First-principles data

Compound; Case; Functional; Remark; Smallest-magnitude principal value of the ¹⁸⁹Os hyperfine tensor [MHz]; Principal value of A(¹⁸⁹Os) of intermediate magnitude [MHz]; Largest-magnitude principal value of A(¹⁸⁹Os) [MHz]
alpha-Al₂O₃; point defect Os_{Al}, charge -2, spin 1/2, about C1 symmetry, nucleus: Os with 6 O at 2.08 to 2.39 Å, part of the defect and with the most spin; hybrid DFT (HSE06); "transition-metal guests' couplings missed their lab check; this charge is never the stable one; much of the isotropic part may be the PAW potential's error; the PAW potential made test molecules' isotropic parts too large; the orbital term is left out, and may be large; the isotropic part lacks core polarization; in a test radical the isotropic part was over 25% off the all-electron value"; 755; 763; 913
β-Si₃N₄; point defect Os_{Si}, charge +1, spin 1/2, about Cs symmetry, nucleus: Os with 4 N at 1.84 to 1.96 Å, part of the defect and with the most spin; hybrid DFT (HSE06); "transition-metal guests' couplings missed their lab check; much of the isotropic part may be the PAW potential's error; the PAW potential made test molecules' isotropic parts too large; the orbital term is left out, and may be large; the isotropic part lacks core polarization; in a test radical the isotropic part was over 25% off the all-electron value"; -185; -214; -419